ligand-exchange intermediate for CoCl₂(g) + BH₃(g) → CoHCl(g) + BH₂Cl(g), quartet, with both the old and the new bonds by ωB97X-D3(BJ) → total spin population on the atoms of the first reactant 2.86
transition state of the gas-phase silylation MoH2Cp2 + SiH4 → MoH2(SiH3)Cp + CpH, triplet path by ωB97X-D3(BJ) → total spin population on the atoms of the first reactant 1.93
pre-reactive complex of the abstraction TiI₄ + SiCl₃ → TiI₃ + SiCl₃I in the gas phase, doublet by ωB97X-D3(BJ) → total spin population on the atoms of the first reactant 0.61
transition state of the gas-phase ligand exchange Co(acac)2 + AlH3 → CoH(acac) + AlH2(acac), quartet path, step 2 of 2; acac: acetylacetonate by ωB97X-D3(BJ) → total spin population on the atoms of the first reactant 2.85
the product complex of the gas-phase silylation WBr5 + Si2H6 → W(SiH3)Br4 + SiH3Br, doublet by ωB97X-D3(BJ) → total spin population on the atoms of the first reactant 0.99
transition state for gas-phase ligand exchange between ReCl₅ and Si₂H₆ to give ReHCl₄ and SiH₃SiH₂Cl, triplet path by ωB97X-D3(BJ) → total spin population on the atoms of the first reactant 1.99
transition-state structure for vapor-phase formation of HfI₃ and SiI(OSiH₃)₃ from HfI₄ and Si(OSiH₃)₃, doublet path; second reactant: a molecular model of an E′ centre, which is a threefold Si with an unpaired electron; surface modeled: silica by ωB97X-D3(BJ) (remark: another of the model's groups binds in the highest saddle, which may lie too low) → total spin population on the atoms of the first reactant 0.60
transition state of the gas-phase ligand exchange Ni(CH2CHCH2)Cp + SiH2Cl2 → NiCpCl + SiH2ClCH2CHCH2, triplet path by ωB97X-D3(BJ) → total spin population on the atoms of the first reactant 1.88